Simulation summary

formula, symmetry, system, method, remark, result
C1 Si1, F4̄3m, "under uniaxial compression along [100], all other stress components relaxed", GGA-PBEsol, -, true compressive stress (at 12% compressive strain) 28.5 GPa; true compressive stress (at 14% compressive strain) 31.5 GPa; true compressive stress (at 16% compressive strain) 34.3 GPa; true compressive stress (at 18% compressive strain) 36.9 GPa; true compressive stress (at 20% compressive strain) 39.6 GPa; true compressive stress (at 22% compressive strain) 41.5 GPa
gas-phase dissociative electron attachment e⁻ + SeMe(NiPr2) → Se(NiPr2)⁻ + CH3, -, -, r2SCAN-D4//ωB97X-D3(BJ), not checked against measurements, thermochemical threshold energy at 0 K 0.66 eV
α-cristobalite SiO2(101) with 4.9 single silanols per nm², -, "reaction O-H* + GeH4 → O-GeH3* + H2 (first ligand exchange), 1.63 nm² cell", r2SCAN+rVV10, -, H-H distance at the transition state (a bond that the reaction forms) 1.16 Å; Ge-O distance at the transition state (a bond that the reaction forms) 2.04 Å; O-H distance at the transition state (a bond that the reaction breaks) 1.10 Å; Ge-H distance at the transition state (a bond that the reaction breaks) 1.95 Å; lower bound on the transition state's imaginary frequency 1044 cm-1
SiH₂I₂* → SiHI₂* + H* on Co/Si-terminated CoSi(100) with 1.9 (Cp) per nm² already adsorbed, -, surface cell area 1.56 nm², RPBE//rev-vdW-DF2, -, reverse activation barrier from the separately adsorbed products 0.37 eV; energy of the transition state relative to the gas-phase reactant -0.65 eV